crystal; symmetry; system; functional; remark; net spin magnetic moment per cell [μB]; max. atomic spin moment ms [μB]
monoclinic Cd4Hg4S5Te3; Pm; As(Te) center (site 1 of 3), 1 in 6; DFT (r2SCAN); doubtful: the moment doesn't fit the electron count, so bands are partly filled on this k-mesh; 0.667; 0.153
In2Al4P5Sb; P3m1; neutral Al interstitial, 36-atom cell; DFT-LDA; doubtful; 0.311; 0.039
MgI2; P3m1; S substituting for I (site 3 of 6), 1 in 24; r²SCAN+D4; -; 1; 0.582
tetragonal GaLiO4Zn2; I-42m; Ag(Zn) center, 1 in 8; r²SCAN+D4; -; 1; 0.313
orthorhombic AuFrSe; Cmcm; v(Au)× center, 24-atom cell; DFT (r2SCAN); doubtful: the moment doesn't fit the electron count, so bands are partly filled on this k-mesh; 0.778; 0.101
cubic H6KRuY; F-43m; Sr(K) center, 1 in 8; DFT (PBEsol); doubtful: the moment doesn't fit the electron count, so bands are partly filled on this k-mesh; 0.768; 0.037
monoclinic Ge2O7ScY; C2; Sc(Ge)× center, 33-atom cell; DFT (r2SCAN); -; 1; 0.560
monazite-type calcium selenate; P21/c; N(O) center (site 4 of 4), 1 in 16; r²SCAN+D3(BJ); -; 1; 0.620